Computed values

Crystal & Symmetry & Functional & Enthalpy of formation [eV per atom] \\
\hline
rhombohedral As2SeTe2 & R-3m & PBE+D3(BJ) & -0.1 \\